Computed values

| crystal | symmetry | method | result |
|---|---|---|---|
| KHClF | Ima2, #46 | hybrid DFT (HSE06) | computed minimum direct energy gap 6.53 eV; computed Eg (with SOC) 6.52 eV |
| LiMnFeF₆ | P321, #150 | r²SCAN+U | valence-band hole effective mass within the ab plane 3.8 mₑ; hole effective mass along the c axis 2.8 mₑ |
| MoIr2Al8 | Immm | DFT (r2SCAN) | net magnetization 0.05 Bohr magnetons per atom |
| PaNiAs | P-6m2, #187 | DFT (r2SCAN) | computed electronic band gap 0.00 eV |
| Hf3Zr3RhBi2 | P-62m | DFT (r2SCAN) | plasma frequency ωp 3.30 eV; root mean square (RMS) electron velocity on the Fermi surface 3.94 ×10⁵ m/s; ρλ 18.4 ×10⁻¹⁶ Ω m²; min. plasma freq. 1.77 eV; maximum Drude plasma frequency 5.13 eV; resistivity–mean free path product along the best axis 7.89 ×10⁻¹⁶ Ω m² |
| MgMn₂(PO₄)₂ | P-1, #2 | r²SCAN+U | hole eff. mass (10° from [1−10]) 8.1 mₑ; hole effective mass at 11° from the normal to the ab plane 25 mₑ |
| Y₄ScMg | P4/mmm, #123 | DFT (r2SCAN) | 4d-projected electron count per Y site in the occupied bands 2.2; DOS-weighted average of E − EF over occupied Y 4d states -0.92 eV; 3d-projected electron count per Sc site in the occupied bands 1.7; DOS-weighted average of E − EF over occupied Sc 3d states -0.79 eV |
| SrAu7In2Si2 | C2/m | DFT (r2SCAN) | density of states at the Fermi level with spin-orbit coupling 0.37 per eV per atom |
| NaNiF3 | Pnma | r²SCAN+U | absolute value of the nuclear quadrupole coupling constant of nickel 0.380 MHz; highest NQR transition frequency for Ni 0.206 MHz |
| montroydite (HgO) | Pnma, #62 | r²SCAN+rVV10 | average partial charge on mercury by Bader partitioning 0.97 e; average partial charge on oxygen by Bader partitioning -0.97 e |
| Ba3Rh4Zn2 | C2/m | DFT (r2SCAN) | average partial charge on barium by Bader partitioning 1.14 e; average partial charge on rhodium by Bader partitioning -0.87 e; average partial charge on zinc by Bader partitioning 0.03 e |
| Hg3VTe2F6 | C2/m | hybrid DFT (HSE06) | computed minimum direct energy gap 3.10 eV; computed Eg (with SOC) 3.06 eV |
| BiPdO₃ | P2₁/m, #11 | DFT (r2SCAN) | energy above the ground-state hull 49 meV/atom; cohesive energy per atom 3.88 eV per atom; density 9.34 g cm⁻³; formation energy with SOC -0.804 eV per atom |
| Ba₆Y₃Cu₉O₂₀ | Pmmm, #47 | DFT (r2SCAN) | formation energy -2.08 eV per atom |
| Cs₂KYbF₆ | Fm-3m, #225 | DFT (r2SCAN) | net magnetization 0.10 Bohr magnetons per atom |
| Ti₂Pt₂Ag | P4/mbm, #127 | DFT (r2SCAN) | intensity reflection coefficient at 450 nm 43 %; intensity reflection coefficient at 550 nm 53 %; intensity reflection coefficient at 633 nm 54 %; intensity reflection coefficient at 650 nm 54 % |